Q: What does DFT (LDA) give for Bi_S in HfSSe (space group P3m1, #156) (under +1.5% of biaxial strain in the (0001) plane, 1 in 9)?
A: The calculated energy separation between the highest filled and lowest empty states is 0.000 eV.

Q: What does DFT (LDA) give for a neutral In-on-Ga antisite in In3GaPSb3 (space group Amm2) (32-atom cell)?
A: The calculated energy separation between the highest filled and lowest empty states is 0.000 eV.

Task: estimate the DFT-PBEsol result for the (11-20) surface of Na2ClBr (space group R-3m) (10.4 Å film).
Answer: EA 2.2 eV

Q: What does PET-OMat-S (machine-learned potential) give for the (100) surface of ε-Ti2N (space group P42/mnm) (14.9 Å film)?
A: The surface formation energy is 2.6 J m⁻².

Task: estimate the DFT-PBE result for Mo_Te⁰ in WMoS2Te2 (space group P-6m2, #187) (under -1.6% of biaxial strain in the (0001) plane (on the ordered crystal's own axes), 24-atom cell, from the pure elements) (remark: doubtful: it includes the strain energy of another functional's geometry).
Answer: E_f 3.2 eV

Q: What does MACE-MPA-0 (machine-learned potential) give for Ni3AgAl6 (space group P-3m1, #164)?
A: The K0 is 126 GPa.

Experimentally, CdS (phase not stated) has an ionisation energy of 6.7 eV (single crystal, (110) face, 1x1 surface).
Task: estimate the PBE0@PBE result for the (110) surface of zinc-blende CdS (space group F-43m) (6.3 Å film).
Answer: ionisation energy 6.9 eV

Q: What does PET-MAD-S 1.6 (machine-learned potential) give for NaLiSi4N6 (space group Cm, #8)?
A: The isotropic shear modulus μ (Hill approximation) is 121.9 GPa, the isotropic Young's modulus in the Voigt–Reuss–Hill (VRH) scheme is 296.4 GPa, the highest zone-center phonon frequency of the computed cell is 1134 cm-1, the energy relative to the composition-weighted average of NaSi2N3 and LiSi2N3 in their Cmc21 forms is 11.27 meV/atom, the Poisson's ratio (Voigt–Reuss–Hill average) is 0.216 and the aggregate compressional wave velocity VP is 10.45 km s⁻¹.

Task: estimate the DFT (r2SCAN) result for the TiRuSi(001) surface (space group Pnma, #62) (10.9 Å film).
Answer: WF 3.6 eV

Task: estimate the DFT (LDA) result for the IrNiSi2(100) surface (space group Pmn2_1, #31) (5.2 Å film).
Answer: average DOS within approximately ±0.2 eV of the Fermi level 0.438 states/eV per atom

Q: What does PBE+D4 give for the CdHg2ZnS4(010) surface (space group Cm, #8) (10.3 Å film)?
A: The calculated band gap is 1.1 eV.

Task: estimate the hybrid DFT (HSE06) result for V_P⁰ (next to 1 Al, 1 Ga and 2 In) in InGaAlP3 (space group Cm, #8) (under +1.6% of biaxial strain in the (100) plane (on the ordered crystal's own axes), 36-atom cell).
Answer: calculated energy separation between the highest filled and lowest empty states 0.000 eV

Q: What does AM05 give for the ordered Ga0.5Al0.5Sb(11-20) surface (space group R3m, #160) (8.7 Å film) (remark: doubtful: it includes the strain energy of another functional's geometry)?
A: The surface formation energy is 0.5 J m⁻².

Task: estimate the MS2 result for a two-dimensional (2D) nanosheet of Sn2GeZnO4 (space group Pm, #6) (2 layers) (remark: doubtful).
Answer: EA 2.8 eV

Q: What does DFT (LDA) give for the RuNiSi(10-10) surface (space group P-62m, #189) (17.3 Å film)?
A: The WF is 5.1 eV.

Task: estimate the HSE06@PBE result for a (110)-cut slab of mercury(II) sulfide (about 10 Å thick, with Se for the outermost S).
Answer: EA 4.6 eV

Q: What does DFT (LDA) give for YSc2F9 (space group P-3m1, #164)?
A: The mean electronic dielectric constant ε∞ is 2.155, the static refractive index n(0) averaged over directions is 1.468 and the extraordinary minus ordinary refractive index is 0.003.

Task: estimate the DFT (LDA) result for the BeCdHgSe3(11-20) surface (space group P3m1, #156) (4.1 Å film).
Answer: ionisation energy 6.1 eV

Task: estimate the revPBE+D3(BJ) result for Zn_In in InBP2 (space group P-4m2, #115) (1 in 8) (remark: doubtful: it includes the strain energy of another functional's geometry).
Answer: substitutional energy -0.6 eV

Q: What does DFT-PBE give for N_O in scandium sesquioxide (space group R-3c, #167) (1 in 24) (remark: doubtful)?
A: The highest spin moment of any atom is 0.611 Bohr magnetons.

Q: What does DFT-PBEsol give for Sc2TaNbO8 (space group Immm, #71)?
A: The V/N is 12 A^3/atom.

Task: estimate the DFT-PBE result for the bcc elemental iron(111) surface (space group Im-3m, #229) (9.8 Å film).
Answer: average DOS within approximately ±0.2 eV of the Fermi level 1.161 states/eV per atom, spin polarisation of the electronic states near the Fermi level 8.84 % and highest spin moment of any atom 2.803 Bohr magnetons

Task: estimate the LAK result for a two-dimensional (2D) nanosheet of ordered GeSe0.75Te0.25 (space group Cmc2_1, #36) (1 layer) (remark: doubtful).
Answer: ionisation energy 4.3 eV

Task: estimate the MACE-MPA-0 (machine-learned potential) result for the chalcopyrite cadmium germanium diarsenide(110) surface (6.3 Å film).
Answer: surface formation energy 0.5 J m⁻²

Q: What does PET-OMat-S (machine-learned potential) give for the (110) surface of FeCoNi2 (space group Pmm2) (4.1 Å film)?
A: The surface formation energy is 2.0 J m⁻².

Q: What does DFT-PBE give for a (10-10) film of PtSb (about 11 Å thick, with Pb for the outermost Sb)?
A: The mean nearest-neighbour (NN) spacing is 2.743 angstrom, the separation of the outermost nuclei along the surface normal is 9.744 angstrom and the first-neighbor distance from a substitutional site to the film's host atoms is 2.897 angstrom.

Q: What does revPBE give for the ordered Sc0.5Al0.5N(11-20) surface (space group P3m1, #156) (8.3 Å film) (remark: doubtful: it includes the strain energy of another functional's geometry)?
A: The surface formation energy is 1.4 J m⁻².

Q: What does DFT-PBEsol give for delafossite YCuO2 (space group R-3m, #166)?
A: The V/N is 15 A^3/atom.

Task: estimate the DFT-PBE result for Sn_Al in Al2Cu (space group P-3m1, #164) (under +2% of biaxial strain in the (0001) plane ({111} on the underlying cubic axes), 1 in 18) (remark: doubtful: it includes the strain energy of another functional's geometry).
Answer: substitutional energy 0.8 eV

Task: estimate the MACE-MPA-0 (machine-learned potential) result for Mn_Sc (site 3 of 3) in ordered In0.25Sc0.75N (space group Pmm2, #25) (under +2% of biaxial strain in the (001) plane ({10-10} on the underlying hexagonal axes), 1 in 12).
Answer: substitutional energy 3.7 eV

Q: What does DFT (r2SCAN) give for a two-dimensional (2D) nanosheet of Bi6Sb2SeS11 (remark: doubtful)?
A: The EA is 5.2 eV.

Q: What does PET-MAD-S 1.6 (machine-learned potential) give for Pb3SiGe4 (space group P-43m, #215)?
A: The V/N is 29 A^3/atom.